Calculated properties

At the HSE06 hybrid DFT level, ordered Hg$_{0.25}$Zn$_{0.75}$Te in I$\bar{4}$2m, #121 shows a theoretical minimum direct energy gap of 1.55 eV and a theoretical E$_g$ (with SOC) of 1.25 eV.
At the HSE06 hybrid DFT level, dolomite-type BaTiB$_2$O$_6$ in R$\bar{3}$, #148 shows a theoretical minimum direct energy gap of 4.36 eV, a theoretical E$_g$ (with SOC) of 4.34 eV, a crystallographic density D$_x$ of 4.16 g/cm³ and an E$_{hull}$ (compound itself excluded from the hull) of 1 meV atom⁻¹.
At the r2SCAN+U+rVV10 level, Ca$_2$CuP$_2$O$_8$ in C2/m, #12 shows a theoretical minimum direct energy gap of 2.59 eV.
At the HSE06 hybrid DFT level, PdTeICl in P$\bar{1}$, #2 shows a theoretical minimum direct energy gap of 1.03 eV.
According to HSE06 hybrid DFT, Ga$_3$In$_2$As$_3$S$_3$ in Pmm2, #25 has a theoretical minimum direct energy gap of 1.66 eV.
At the HSE06+D3 level, ordered SbTe$_{0.5}$S$_{2.5}$ in Cmcm, #63 shows a theoretical minimum direct energy gap of 0.74 eV, a crystallographic density D$_x$ of 3.88 g/cm³ and an E$_{hull}$ (compound itself excluded from the hull) of 161 meV atom⁻¹.
At the HSE06 hybrid DFT level, β-HfB$_2$O$_5$ shows a theoretical minimum direct energy gap of 6.42 eV.
According to HSE06 hybrid DFT, Sr$_3$HoRhO$_6$ (strontium holmium rhodium oxide) in R$\bar{3}$c, #167 (remark: 4f levels left out) has a theoretical minimum direct energy gap of 4.18 eV.
At the HSE06 hybrid DFT level, Al$_2$Ag$_2$TeSe$_3$ in C2, #5 shows a theoretical minimum direct energy gap of 2.20 eV and a theoretical E$_g$ (with SOC) of 2.11 eV.
According to HSE06 hybrid DFT, Zn$_2$SiTe$_4$ in Pnma, #62 has a theoretical minimum direct energy gap of 1.88 eV and a theoretical E$_g$ (with SOC) of 1.39 eV.
According to HSE06 hybrid DFT, NaTlO (sodium thallium oxide) in P6$_3$mc, #186 has a theoretical minimum direct energy gap of 2.59 eV.
At the HSE06 hybrid DFT level, InSnBr$_3$ (indium tin bromide) in R3c, #161 shows a theoretical minimum direct energy gap of 3.29 eV, a theoretical E$_g$ (with SOC) of 3.08 eV, a crystallographic density D$_x$ of 3.80 g/cm³ and an E$_{hull}$ (compound itself excluded from the hull) of 16 meV atom⁻¹.